uncovered (111) face of platinum, surface Pt atom (bonded to 9 Pt, and to F of the adsorbate; level with the adsorbate-free surface's top heavy atom) beside the adsorbed product of the step MoF6 → MoF5* + F*, coverage 0.94 per nm² by r2SCAN ΔSCF on r2SCAN+rVV10 geometries (remark: its lab check passed, but had no case like this; the program warned about the relaxation's electronic state; the product may have lower forms) => core-level Pt 4f7/2 binding energy (from the Fermi level, calibrated to one measured line) 71.51 eV, core-level Pt 4f7/2 binding-energy shift (relative to the substrate's own line) 0.45 eV, initial-state part of the Pt 4f7/2 shift (relative to the substrate's own line) 0.36 eV, final-state (screening) part of the Pt 4f7/2 shift (relative to the substrate's own line) 0.09 eV